Calculated properties

HfO₂ (Pca2₁, no. 29), Sr-for-Hf substitution complexed with a Ta-for-Hf substitution, charge -2, spin 1/2, about C1 symmetry, nucleus: O with 1 Ta at 2.05 Å and 2 Hf at 2.12 to 2.16 Å, 2.05 Å from the atom with the most spin | HSE06 (remark: the electron may be partly the host's own) | ¹⁷O A-tensor eigenvalue of smallest magnitude -4.65 MHz | ¹⁷O principal hyperfine coupling constant (middle by magnitude) 7.47 MHz | largest-magnitude principal value of the ¹⁷O hyperfine tensor 8.31 MHz | core contribution to the ¹⁷O Fermi contact term 1.41 MHz
Q³ α-cristobalite SiO₂(101) surface (4.9 SiOH nm⁻²), band of the C-C stretch of CH bonded to two C and Ru (mixed with the bend of CH bonded to two C and Ru; the higher in wavenumber of 2 such; 2 modes per cell) at the reacting site before the step O-Ru(C5H5)* + H2O → O-Ru(OH)* + CpH (earlier: RuCp2 binds at O-H and loses Cp as CpH), 1.6 nm² cell | PBEsol | bond length averaged over the stretching bonds 1.440 Å